{"compound": "OsSe6", "space_group": "P21", "method": "r²SCAN+rVV10", "mass per unit volume [g/cm^3]": 6.58, "energy above the convex hull of competing phases [meV atom⁻¹]": 48, "cohesive energy of the solid [eV per atom]": 3.62}
{"compound": "ScRhB", "space_group": "Cmcm, No. 63", "method": "r²SCAN", "mass per unit volume [g/cm^3]": 6.72, "cohesive energy of the solid [eV per atom]": 5.91, "total DOS at the Fermi energy [per eV per atom]": 0.387}
{"compound": "Cu3SiO5", "space_group": "Cmc21, No. 36", "method": "r²SCAN", "mass per unit volume [g/cm^3]": 4.60, "energy above the convex hull of competing phases [meV atom⁻¹]": 76, "cohesive energy of the solid [eV per atom]": 4.84}
{"compound": "BaCaSi", "space_group": "P-62m, No. 189", "method": "r²SCAN+rVV10", "mass per unit volume [g/cm^3]": 3.48, "cohesive energy of the solid [eV per atom]": 3.58, "total DOS at the Fermi energy [per eV per atom]": 0.014}